DFT (r2SCAN) gives Ca8Au2Zn (Cm) a field gradient Vzz (Au) of -7.48 ×10²¹ V/m², a field gradient's asymmetry (Au) of 0.73, a quadrupole coupling size (Au) of 99.0 MHz and a highest NQR line (Au) of 53.7 MHz.